Computed values

GGA-PBEsol run on Nb6RhGa (space group #200) finished: formation enthalpy = -0.27 eV atom⁻¹
RPA@r²SCAN run on AgGaSe2O8 (space group #12) finished: formation enthalpy = -0.96 eV atom⁻¹
GGA-PBEsol run on Ra3CaO4 (space group #65) finished: formation enthalpy = -2.41 eV atom⁻¹
r²SCAN+SOC run on HfTiTaSn (space group #99) finished: formation enthalpy = -0.24 eV atom⁻¹
GGA-PBEsol run on Sr2CdSb2 (space group #36) finished: formation enthalpy = -0.86 eV atom⁻¹
vdW-DF-C09 run on LISe (space group #115) finished: formation enthalpy = -0.87 eV atom⁻¹
MACE-MPA-0 (machine-learned potential) run on LaPt4Zn (space group #65) finished: formation enthalpy = -0.84 eV atom⁻¹
LDA+SOC run on Pt5Ag (space group #123) (remark: doubtful: it includes the strain energy of another functional's geometry) finished: formation enthalpy = 0.03 eV atom⁻¹
PET-OMat-S (machine-learned potential) run on Si6MoWCo4 (space group #139) finished: formation enthalpy = -0.24 eV atom⁻¹
PET-OMat-S (machine-learned potential) run on TaRuCoZn (space group #216) finished: formation enthalpy = -0.29 eV atom⁻¹
HSE06 hybrid DFT run on ZrRhPtIn (space group #119) (remark: doubtful: it includes the strain energy of another functional's geometry) finished: formation enthalpy = -1.00 eV atom⁻¹
r2SCAN meta-GGA run on D022 TaNi3 (space group #139) finished: formation enthalpy = -0.34 eV atom⁻¹